First-principles data

[DFT-r2SCAN] InCr3VTe8 (space group R3m, No. 160), neutral v_Te (next to 2 Cr, 1 In and 1 V), 26-atom cell, μi = μi(pure element): ΔEf = 1.72 eV
[DFT-PBEsol] Sr3LaPt8 (space group Cm, No. 8), neutral C_i, 36-atom cell, μi = μi(pure element): ΔEf = 2.00 eV
[DFT-PBEsol] In6GaP4As3 (space group Cm, No. 8), neutral As_In (site 5 of 6), 42-atom cell, μi = μi(pure element): ΔEf = 1.62 eV
[rMS-RPBEl] W3Pt11 (space group Pm, No. 6), neutral V_W (site 2 of 2), supercell of 28 atoms, under platinum-rich conditions (remark: doubtful: it includes the strain energy of another functional's geometry): ΔEf = 1.20 eV
[PET-OMat-S (machine-learned potential)] CdZn2SeTe2 (space group I-4m2, No. 119), neutral V_Se, 30-atom cell, μi = μi(pure element): ΔEf = 2.94 eV
[DFT (LDA)] In2GaPSb2 (space group P3m1, No. 156), neutral V_Sb (next to 3 Ga and 1 In), 24-atom cell, μi = μi(pure element) (remark: doubtful: it includes the strain energy of another functional's geometry): ΔEf = 2.94 eV
[r2SCAN+SOC] Ga8N3P3Sb2 (space group Pm), neutral Li interstitial, 32-atom cell, from the pure elements (remark: doubtful: it includes the strain energy of another functional's geometry): ΔEf = -0.75 eV
[DFT-r2SCAN] Cd4ZnSeTe4 (space group Cm, No. 8), neutral V_Te (site 4 of 4), 30-atom cell, μi = μi(pure element) (remark: doubtful: it includes the strain energy of another functional's geometry): ΔEf = 2.53 eV